Computed values

crystal & functional & computed bandgap difference (lowest direct − fundamental, DD-RSH-CAM) [eV] \\
\hline
wurtzite cadmium(II) telluride & DD-RSH-CAM with spin-orbit coupling & 0.00 \\